Calculated properties

crystal, space group, case, method, result
Mg3SSe2, Immm, +2% biaxial strain in the (001) plane, DFT-r2SCAN, elastic strain energy 7.198 meV atom⁻¹; average in-plane stress (tensile positive) 2.934 GPa
Pb3Sn2Se4Te, R3m, +2.25% shear strain between [0001] and [1-100], PET-MAD-S 1.6 (machine-learned potential), elastic strain energy 1.564 meV atom⁻¹; σ_shear 0.777 GPa